Calculations on In$_{2}$O$_{3}$-ZnO-MgO glass (molar ratio 22.7:45.4:31.9) with r2SCAN+rVV10 (remark: a learned potential made the glass) yield a mass density ρ$_{m}$ of 5.575 g/cm^3, a modulus of elasticity of 105.536 GPa, an average cation coordination of 4.754, an average bond distance of 2.065 Å and a formation energy per atom (E$_{form}$) of -1.941 eV/atom.
Calculations on TiO$_{2}$-Al$_{2}$O$_{3}$ glass (molar ratio 83:17) with r2SCAN+rVV10 (remark: a learned potential made the glass) yield a dens. of 3.71 g/cm^3.